Computed values

At the DFT-LDA level, AgSn [R-3m] shows a cell volume per atom of 20.6 Å3/atom.